{"compound": "cubic Ba2SrMg", "space_group": "F-43m, no. 216", "method": "HSE06", "bulk modulus [GPa]": 12}
{"compound": "InSnGaF6", "space_group": "P3", "method": "rVV10", "lowest optical phonon at the zone centre (negative if imaginary) [cm⁻¹]": 59.49}